* tetragonal rutile SnO₂, V_O–V_Sn, charge -1, spin 1/2, about C1 symmetry, nucleus: Sn with 6 O at 2.02 to 2.08 Å, 2.07 Å from the atom with the most spin: HSE (remark: the isotropic part lacks core polarization) smallest-magnitude ¹¹⁹Sn A-tensor principal component 223 MHz, principal ¹¹⁹Sn hyperfine coupling constant of intermediate magnitude 231 MHz, principal ¹¹⁹Sn hyperfine coupling constant of largest magnitude 243 MHz